First-principles data

r²SCAN run on InGaAlBP₄ in I4̄, No. 82 finished: mean electronic dielectric constant ε∞ = 9.495, n∞ (orientational average) = 3.081
HSE run on LaCrO3 in R-3c (remark: not the ground state) finished: maximum local spin moment = 2.412 μB; vs experiment: LaCrO3 (Pnma): ordered moment 2.45 μB (for Cr, 4.2 K)
LAK run on MoMn₂Al in Fm3̄m, No. 225, (001) in-plane biaxial strain of -3% (remark: doubtful) finished: net magnetic moment μ = 1.35 Bohr magnetons per atom
r²SCAN run on Cs2SrSnTe4 in I-42m finished: orientationally averaged effective hole mass (harmonic average) = 0.698 m₀
HSEsol run on SrCaSe4 in P2/c finished: CBM effective mass = 0.43 m₀
PET-OMat-S (machine-learned potential) run on IrZnGa in P6̄2m, No. 189 finished: volume per atom = 15.0 Å³ per atom
HSE run on LuSeF in Cmcm, No. 63 finished: computed bandgap = 3.46 eV
SOGGA run on Ti₈ZnPt₃ in C2/m, No. 12 finished: E_form = -0.57 eV per atom
TM run on LaPtGeN in P4/nmm, No. 129 finished: E_form = -1.01 eV per atom
PET-OMat-S+D3(BJ) (machine-learned potential) run on bulk Janus 3R-MoSSe, under 2 GPa pressure finished: frequency of the lowest Γ-point optical mode (negative values denote imaginary frequencies) = 206.7 cm-1
PET-OMat-S (machine-learned potential) run on CaYSbS in R3m, No. 160 finished: frequency of the lowest Γ-point optical mode (negative values denote imaginary frequencies) = 113.2 cm-1
LDA run on Sc₆Sn₂O in Fm3̄m, No. 225 finished: volume per atom = 18.6 Å³ per atom
r²SCAN run on AlIn₂B₂As₅ in Cm, No. 8 finished: avg. distance from Al to its 4 NNs = 2.446 Å, avg. distance from In to its 4 NNs = 2.603 Å
r²SCAN run on NiN in F-43m finished: DOS within ~0.2 eV of EF = 0.869 states/eV per atom, average Fermi velocity = 5.100 10⁵ m/s
r²SCAN run on LaPbSbO₆ in P312, No. 149, (112̄0) in-plane biaxial strain of -1% finished: a-axis length = 5.443 Å, lattice constant c = 5.128 Å, calculated density = 7.048 g/cm3, average nearest-neighbor distance ⟨dNN⟩ = 2.063 Å, shortest bond length from Pb to its first coordination sphere = 2.162 Å, longest Pb bond length in the first coordination shell = 2.178 Å
HSE run on HfAgNiCu in Pmmm, No. 47 finished: DOS within ~0.2 eV of EF = 0.419 states/eV per atom, average Fermi velocity = 6.100 10⁵ m/s
PBEsol+DMFT run on CoMnO₃ in R3, No. 146, in the CoNbO₃ lattice finished: largest local d moment surviving at long times in the paramagnet = 3.047 μB, instantaneous d-shell moment (maximum over sites) = 3.214 μB
HSE run on Sr₃Sc₂O₅S in P4/mmm, No. 123 finished: computed lowest direct band-gap energy E_dir = 4.673 eV
HSE run on CaCd2Zn2Te5 in R3m, +1.5% uniaxial strain along [0001], other dimensions held (remark: without LO-TO splitting) finished: top zone-centre optical mode = 224 cm-1
rSCAN run on Ta₂WTi₂C₅ in P3m1, No. 156 (remark: doubtful: it includes the strain energy of another functional's geometry) finished: E_form = -0.29 eV per atom
r²SCAN run on B2 AuMg finished: calculated density = 10.50 g/cm3, average nearest-neighbor distance ⟨dNN⟩ = 2.833 Å, a-axis length = 3.271 Å, mean Mg-site bond distance (CN = 8) = 2.833 Å; vs experiment: a = 3.266 Å (CsCl type (B2))
HLE16 run on In2Se5 in I4/m finished: CBM effective mass = 0.34 m₀
vdW-DF-cx run on HfRhPtIn in I4̄m2, No. 119 finished: DOS within ~0.2 eV of EF = 0.359 states/eV per atom, average Fermi velocity = 2.689 10⁵ m/s
MACE-MPA-0 (machine-learned potential) run on ZnGeO₃ (zinc metagermanate) in R3̄c, No. 167 finished: E_form = -1.51 eV per atom